| Compound | Case | Method | Remark | Result |
|---|---|---|---|---|
| amorphous In-Zn-O with In:Zn = 1:1 | O atom (bonded to 2 In and 1 Zn; 2.84 Å from the defect) at interstitial H (charge -1; as H on metal; nearest metals Zn at 1.7 Å, In at 1.8 Å, In at 3.1 Å, Zn at 3.1 Å and In at 3.3 Å) | LAK on r²SCAN geometries | such values missed their lab check; a learned potential made the glass; usually not the lowest form at this charge; includes a lasting rearrangement of the glass | ¹⁷O quadrupolar coupling constant C_Q 5.13 MHz |
| amorphous InGaZnO4 (cooled at 270 K/ps) | O atom (bonded to 3 In and 1 Zn; to 2 In and 1 Zn without the defect; 3.79 Å from the defect) at interstitial H (charge -1; as a hydroxyl; nearest metals Zn at 2.4 Å, Ga at 2.4 Å, Ga at 2.8 Å, Ga at 3.4 Å and Ga at 3.6 Å) | r²SCAN | such values missed their lab check; a learned potential made the glass; metals trap two of the electrons, and in HSE06 such forms are almost never as stable as charge +1; includes a lasting rearrangement of the glass | ¹⁷O quadrupolar coupling constant C_Q -1.02 MHz; EFG asymmetry parameter η 0.08 |
| amorphous In-Zn oxide (In:Zn = 1:3) | O atom (bonded to 1 In and 3 Zn; 2.77 Å from the defect) at an O vacancy holding one H (charge -1; as H on metal; the missing O was bonded to 1 In and 3 Zn; nearest metals Zn at 1.5 Å, Zn at 1.7 Å, Zn at 1.8 Å, Zn at 2.6 Å and Zn at 2.9 Å) | LAK on r²SCAN geometries | such values missed their lab check; a learned potential made the glass; metals trap two of the electrons, and in HSE06 such forms are almost never as stable as charge +1 | ¹⁷O quadrupolar coupling constant C_Q 2.84 MHz |
| non-crystalline In–Ga–Zn oxide with [In]:[Ga]:[Zn] = 2:1:1 | O atom (bonded to 3 In and 1 Zn; 3.19 Å from the defect) at an O vacancy holding one H (charge -1; as H on metal; the missing O was bonded to 1 Ga and 2 Zn; nearest metals Zn at 1.6 Å, Ga at 1.6 Å, Zn at 2.2 Å, Zn at 2.6 Å and In at 3.3 Å) | LAK on r²SCAN geometries | such values missed their lab check; a learned potential made the glass; the structure isn't a minimum in HSE06; it may ionize in a larger cell; metals trap two of the electrons, and in HSE06 such forms are almost never as stable as charge +1 | ¹⁷O quadrupolar coupling constant C_Q 4.43 MHz |